## Ag₄SiGeTe₆ (Cm, #8)
PET-OMat-S (machine-learned potential) results
remark: without LO-TO splitting
highest Γ-point phonon frequency: 330 1/cm

## AgNaTe (P6₃/mmc, #194)
PBEsol results
remark: without LO-TO splitting
highest Γ-point phonon frequency: 167 1/cm

## PbRh₄Mg₄Si₃ (I4mm, #107)
PET-MAD-S 1.6 (machine-learned potential) results
remark: without LO-TO splitting
highest Γ-point phonon frequency: 354 1/cm

## NiCoGe₂Si₂ (R-3m, #166)
r2SCAN results
remark: without LO-TO splitting
highest Γ-point phonon frequency: 330 1/cm

## Hg2ZnSeTe2 (Imm2)
PET-OMAD-S (machine-learned potential) results
remark: without LO-TO splitting
highest Γ-point phonon frequency: 179 1/cm

## Bi4Se3O4 (Amm2), -1.2% biaxial strain in the (010) plane
PBEsol results
remark: without LO-TO splitting
highest Γ-point phonon frequency: 409 1/cm

## CaIr2SiGe (I4mm), +2% biaxial strain in the (100) plane
HSE06 results
remark: without LO-TO splitting
highest Γ-point phonon frequency: 389 1/cm

## GaInNb (Cmcm, #63)
PET-OMAD-S (machine-learned potential) results
remark: without LO-TO splitting
highest Γ-point phonon frequency: 221 1/cm

## AgEuTeF (P4/nmm, #129)
r2SCAN results
remark: without LO-TO splitting
highest Γ-point phonon frequency: 257 1/cm

## PbGe₂F₆ (C2/m, #12)
PET-MAD-S 1.6 (machine-learned potential) results
remark: without LO-TO splitting
highest Γ-point phonon frequency: 535 1/cm

## Cu₂CaSe₂ (P-3m1, #164)
r2SCAN results
remark: without LO-TO splitting
highest Γ-point phonon frequency: 217 1/cm

## AgPt₄Cd₃ (I4/mmm, #139)
PBEsol results
remark: without LO-TO splitting
highest Γ-point phonon frequency: 182 1/cm

## Pd2GeO6 (C2/m)
rVV10 results
remark: without LO-TO splitting
highest Γ-point phonon frequency: 573 1/cm

## MgSr₂BaTe₄ (Cmmm, #65)
PBEsol results
remark: without LO-TO splitting
highest Γ-point phonon frequency: 180 1/cm

## Cs2Nb2TeSSe4 (P1)
PBEsol results
remark: without LO-TO splitting
highest Γ-point phonon frequency: 399 1/cm

## Lu2BiAsO8 (C2)
SevenNet-0 (machine-learned potential) results
remark: without LO-TO splitting
highest Γ-point phonon frequency: 717 1/cm

## SnCeO₄ (P4/mmm, #123), -3% biaxial strain parallel to (001)
r2SCAN results
remark: without LO-TO splitting
highest Γ-point phonon frequency: 638 1/cm

## GaMnV (I4mm, #107)
LDA results
remark: without LO-TO splitting
highest Γ-point phonon frequency: 355 1/cm

## AlB₄As₅ (R3m, #160)
PBEsol results
remark: without LO-TO splitting
highest Γ-point phonon frequency: 680 1/cm

## ScCa2BiO6 (R3)
r2SCAN results
remark: without LO-TO splitting
highest Γ-point phonon frequency: 674 1/cm

## AgSbS (C2/m), at 6 GPa
PET-MAD-S 1.6+D3(BJ) (machine-learned potential) results
remark: without LO-TO splitting
highest Γ-point phonon frequency: 296 1/cm

## Pt₂MgBaSi (I-4m2, #119)
HSE06 results
remark: without LO-TO splitting
highest Γ-point phonon frequency: 298 1/cm

## CaSrSe₄ (P2/c, #13)
r2SCAN results
remark: without LO-TO splitting
highest Γ-point phonon frequency: 244 1/cm

## AlCdAsS (R3m, #160)
LDA results
remark: without LO-TO splitting
highest Γ-point phonon frequency: 414 1/cm